Simulation summary

## amorphous In-Ga-Zn-O (In:Ga:Zn = 5:1:6), O atom (neighbours In at 2.12 Å (which has 4 O), In at 2.26 Å (4 O), In at 2.30 Å (6 O), In at 2.43 Å (6 O); 2.53 Å from the defect) at an O vacancy holding one H (charge 0; as H on metal; the missing O was bonded to 2 In and 2 Zn; nearest metals Zn at 1.9 Å, In at 2.0 Å, In at 2.0 Å, Zn at 2.3 Å and Zn at 3.1 Å)
LAK on r²SCAN geometries results
remark: not checked against measurements; a learned potential made the glass; it may ionize in a larger cell; this form is never the stable one in HSE06
isotropic hyperfine interaction constant of the ¹⁷O nucleus: -39.1 MHz
¹⁷O hyperfine principal value (smallest in magnitude): -29.3 MHz
¹⁷O hyperfine coupling A<sub>yy</sub> (intermediate-magnitude principal value): -29.6 MHz
principal value of A(¹⁷O) with the largest magnitude: -58.3 MHz